Calculated properties

According to LDA, AbA BaB AbA BaB AbA-stacked 5-layer WS2 (sites lettered from the bottom, anions in capitals) (remark: not checked against measurements) has a unit-cell parameter frozen at the single-layer value of 3.131 Å, a ΔV (top vacuum − bottom vacuum) of 0.0 mV and a 2D electric polarization along the upward surface normal of 0.000 pC/m. At the HSE06 on r²SCAN geometries level, a Ga atom (neighbours O at 1.85, 1.88, 1.91, 1.95 and 2.03 Å; nearest metal Ga at 2.85 Å; 5.25 Å from the defect) at an O vacancy holding one H (charge 0; as H on metal; the missing O was bonded to 3 Ga; nearest metals Ga at 1.8 Å, Ga at 2.2 Å, Ga at 2.2 Å, Ga at 3.0 Å and Ga at 3.2 Å) in amorphous Ga2O3 (remark: not checked against measurements; a learned potential made the glass; this method's Ga and In couplings were 30 to 70% too small in two measured radicals; the isotropic part lacks core polarization; this form is never the stable one in HSE06) shows a ⁶⁹Ga isotropic hyperfine coupling constant of 52.5 MHz, a gallium-69 principal hyperfine value of least magnitude of 50.6 MHz, a principal value of A(⁶⁹Ga) with the second-largest magnitude of 50.7 MHz and a ⁶⁹Ga hyperfine principal value (largest in magnitude) of 56.1 MHz. According to RPBE ΔSCF on r²SCAN+rVV10 geometries, a Cl atom (bonded to Ta) of intact adsorbed TaCl5 on clean (110) surface of molybdenum (coverage 0.89 per nm²) (remark: its lab check passed, but had no case like this; at best metastable, as a reacted form is lower; a charge-transfer final state, so the main line may lie higher) has a Cl 2p3/2 binding energy (referenced to the Fermi level, calibrated to one measured line) of 197.54 eV. According to HSE06 on r²SCAN geometries, an O atom (bonded to 2 In and 2 Zn; 3.76 Å from the defect) at interstitial H (charge -1; as a hydroxyl; nearest metals Zn at 2.5 Å, Zn at 2.5 Å, In at 2.5 Å, Zn at 2.6 Å and Zn at 2.8 Å) in amorphous oxide of In and Zn in the atomic ratio 1:2 (remark: such values missed their lab check; a learned potential made the glass; metals trap two of the electrons, and in HSE06 such forms are almost never as stable as charge +1) has a ¹⁷O quadrupole coupling constant (C_Q) of 2.90 MHz. According to r²SCAN+rVV10, 6-atom iridium cluster on an unsupported MoS2 monolayer with one out of 16 upper-layer S atoms missing (lowest form found, unreacted with the surface) (remark: this method missed its lab check) has an energy per atom relative to the bulk metal of 2.34 eV and a cohesive energy per atom of the adsorbed cluster, including its bonding to the surface, vs. free atoms (positive = bound) of 5.24 eV. According to HSE06 (relaxed in HSE06), an interstitially incorporated H2 molecule in amorphous-phase InGaZnO4 (mean over sites beside voids, Fermi level at the conduction band minimum, against H2 gas) (remark: a learned potential made the glass; not checked against measurements) has a formation energy of intact H2 in charge state 0 of 0.20 eV. At the HSE06 ΔSCF on r²SCAN+rVV10 geometries level, a surface Hf atom (bonded to 6 O, and to O of the adsorbate; 1.1 Å below the adsorbate-free surface's top heavy atom) beside reacted acetylacetone (enol) (split into C5H7O2 (on Hf) and H (on O)) on clean monoclinic HfO2(001) surface (coverage 0.95 per nm²) (remark: its lab check passed, but had no case like this; the surface is metastable, as it has a lower form; other products may be lower; less sure for a transition metal in a compound) shows a Hf 4f7/2 binding energy shift relative to the substrate peak of -0.04 eV. According to r²SCAN+rVV10, a lone Cu atom on free-standing graphene with a six-atom hole made by deleting a single ring (remark: not checked against measurements; the atom falls into the opening, which then holds it; leaving the opening costs more) has a through-plane migration barrier across the sheet from the landing site of 0.00 eV.